{"compound": "the aqueous cleavage of the Ga-As bond of Ga(OH)2(H2O)-AsH2 (a cluster model of GaAs) by water", "system": "1 further explicit water, in pure water, hydrolysis", "method": "PBE0-D3(BJ)/SMD//B3LYP-D4", "remark": "this method missed its lab check; includes the metal's uptake of water; the metal may hold too few waters", "reactant-complex free energy at 25 °C, referenced to the free reactants [kJ mol⁻¹]": -1.6, "Gibbs energy of the first transition state relative to the separated reactants (3 H transfers, 25 °C) [kJ/mol]": 65.1, "ΔG(intermediate) vs. separated reactants (bond intact, no new ligand on the metal except H2O, 25 °C) [kJ mol⁻¹]": 29.5, "Gibbs energy of the second transition state relative to the separated reactants (Ga-O forms and Ga-As breaks, 25 °C) [kJ/mol]": 66.3, "G_rel of the product complex (25 °C, reference: infinitely separated reactants) [kJ mol⁻¹]": 20.3}
{"compound": "Si(111), with one H on each top Si atom", "system": "etch step (*Si)3Si• + CH3F(g) → (*Si)3SiF + CH3(g) (the dangling bond taking F from CH3F), 1.15 nm² cell", "method": "r2SCAN+rVV10", "remark": "not checked against measurements", "energy of adsorption before reaction (negative = favourable) [eV]": -0.15, "ΔE (separated reactants → separated products) [eV]": -1.04, "reaction energy from separated reactants to adsorbed products [eV]": -1.14, "desorption energy of the gas-phase product [eV]": 0.10}
{"compound": "(2×1) phase of H-covered Si(001)", "system": "reaction SnCl4(g) + H* → SnCl3* + HCl(g) (exchange with a surface group; the two bonds swap partners) at a surface Ge atom next to Ge, 2.36 nm² slab cell", "method": "RPBE//r2SCAN+rVV10", "remark": "not checked against measurements", "ΔE_ads before reaction (negative if bound) [eV]": 0.38}
{"compound": "Si3Ge (P-4m2) with Bi on 0.694% of the Si sites (2.5×10²⁰ cm⁻³)", "system": "ordered alloy, periodic array of neutral dopants, site beside 2 Si and 2 Ge, at the undoped r2SCAN lattice, site symmetry mm2, no spin-orbit coupling", "method": "TASK on r2SCAN geometries", "remark": "not checked against measurements; another form is close in energy, and other methods may prefer it", "v_doped/v_undoped (band velocity at the Fermi surface, supercell folding corrected)": 0.98, "spectral weight retained by the unfolded band at E_F [%]": 95, "contribution of bismuth orbitals to the band on the Fermi surface (FS) [%]": 1.8, "projection of the pristine host band onto the atom the dopant replaces, at the Fermi surface [%]": 0.5}